Computed values

crystal & space group & theory & remark & result \\
\hline
triclinic NaSrP3O9 & P-1 & r²SCAN & - & calculated smallest valence-to-conduction band separation at the same k-point 6.36 eV \\
orthorhombic C12H23N2P & Cmc21 & HSE06 & - & calculated smallest valence-to-conduction band separation at the same k-point 4.62 eV; calculated band gap with SOC 4.62 eV \\
triclinic C9H10N4O3 & P-1 & HSE06 & - & calculated smallest valence-to-conduction band separation at the same k-point 4.50 eV; calculated band gap with SOC 4.50 eV \\
orthorhombic Y2MnSbO7 & Imma & HSE06 & - & calculated smallest valence-to-conduction band separation at the same k-point 1.79 eV; calculated band gap with SOC 1.79 eV \\
orthorhombic K2CdI2Br2 & Ama2 & HSE06 & - & calculated smallest valence-to-conduction band separation at the same k-point 4.27 eV; calculated band gap with SOC 3.99 eV; calculated direct gap Eg,dir with spin-orbit coupling included 3.99 eV \\
cubic Ba2PdHfO6 & Fm-3m & r²SCAN & - & calculated smallest valence-to-conduction band separation at the same k-point 1.53 eV; calculated band gap with SOC 1.48 eV \\
KPbGaF6 & P312 & HSE06 & - & calculated smallest valence-to-conduction band separation at the same k-point 6.00 eV; calculated band gap with SOC 5.40 eV; calculated direct gap Eg,dir with spin-orbit coupling included 5.69 eV \\
monoclinic K3Ac2ScS6 & C2/m & HSE06 & - & calculated smallest valence-to-conduction band separation at the same k-point 3.61 eV; calculated band gap with SOC 3.36 eV; calculated direct gap Eg,dir with spin-orbit coupling included 3.53 eV \\
monoclinic CuCdBr4 & P21/c & HSE06 & - & calculated smallest valence-to-conduction band separation at the same k-point 2.13 eV \\
KTh2V3O12 & C2/c & r²SCAN & - & calculated smallest valence-to-conduction band separation at the same k-point 3.77 eV; calculated band gap with SOC 3.73 eV \\
orthorhombic Li2CeSbS4 & Imma & HSE06 & - & calculated smallest valence-to-conduction band separation at the same k-point 2.54 eV \\
monoclinic RbCe2SbS8 & Cm & HSE06 & - & calculated smallest valence-to-conduction band separation at the same k-point 1.90 eV; calculated band gap with SOC 1.74 eV; calculated direct gap Eg,dir with spin-orbit coupling included 1.74 eV \\
cubic Fr2KInCl6 & Fm-3m & HSE06 & - & calculated smallest valence-to-conduction band separation at the same k-point 5.13 eV; calculated band gap with SOC 5.10 eV; calculated direct gap Eg,dir with spin-orbit coupling included 5.10 eV \\
CsTlFe2Cl8 & C2/m & HSE06 & - & calculated smallest valence-to-conduction band separation at the same k-point 3.40 eV; calculated band gap with SOC 3.33 eV \\
triclinic C8H8ClNO6 & P-1 & HSE06 & - & calculated smallest valence-to-conduction band separation at the same k-point 3.93 eV; calculated band gap with SOC 3.55 eV \\
trigonal K3Mg2VF9 & P-3m1 & HSE06 & - & calculated smallest valence-to-conduction band separation at the same k-point 4.18 eV \\
CsPbErCl6 & P312 & HSE06 & 4f levels left out & calculated smallest valence-to-conduction band separation at the same k-point 5.69 eV \\
orthorhombic CsCeFeSe3 & Cmcm & HSE06 & - & calculated smallest valence-to-conduction band separation at the same k-point 1.39 eV \\
Rb2PbZn2Se4 & C2/m & HSE06 & - & calculated smallest valence-to-conduction band separation at the same k-point 2.24 eV; calculated band gap with SOC 1.82 eV; calculated direct gap Eg,dir with spin-orbit coupling included 2.02 eV \\
triclinic LiNbAs2O7 & P1 & HSE06 & - & calculated smallest valence-to-conduction band separation at the same k-point 4.33 eV; calculated band gap with SOC 4.29 eV \\
monoclinic Sr4O3F2 & C2/m & r²SCAN & - & calculated smallest valence-to-conduction band separation at the same k-point 3.83 eV \\
Cd(O2)Cl2 & C2/m & HSE06 & - & calculated smallest valence-to-conduction band separation at the same k-point 4.97 eV \\
monoclinic Co(NO3)2·2H2O & P21/c & HSE06 & - & calculated smallest valence-to-conduction band separation at the same k-point 4.40 eV \\
triclinic C6H18B10O2 & P-1 & HSE06 & - & calculated smallest valence-to-conduction band separation at the same k-point 6.68 eV; calculated band gap with SOC 6.68 eV \\
trigonal Cs3Mg2PuCl9 & P-3m1 & r2SCAN+rVV10 & - & calculated smallest valence-to-conduction band separation at the same k-point 0.44 eV; calculated band gap with SOC 0.09 eV \\
Li4PN3 & Cc & r²SCAN & - & calculated smallest valence-to-conduction band separation at the same k-point 3.17 eV \\
trigonal KCdNpCl6 & P-31c & HSE06 & - & calculated smallest valence-to-conduction band separation at the same k-point 3.41 eV \\
rhombohedral Ag3NSeO3 & R3c & HSE06 & - & calculated smallest valence-to-conduction band separation at the same k-point 2.01 eV; calculated band gap with SOC 1.84 eV \\
Fe3Si2O8 & P21/c & HSE06 & - & calculated smallest valence-to-conduction band separation at the same k-point 1.91 eV \\
rhombohedral Ca2TeS & R-3m & HSE06 & - & calculated smallest valence-to-conduction band separation at the same k-point 3.11 eV; calculated band gap with SOC 1.86 eV; calculated direct gap Eg,dir with spin-orbit coupling included 3.03 eV \\
trigonal AlSiAsSe & P3m1 & HSE06 & - & calculated smallest valence-to-conduction band separation at the same k-point 2.25 eV; calculated band gap with SOC 1.50 eV \\
orthorhombic TlMnVSe3 & Cmcm & HSE06 & - & calculated smallest valence-to-conduction band separation at the same k-point 0.14 eV \\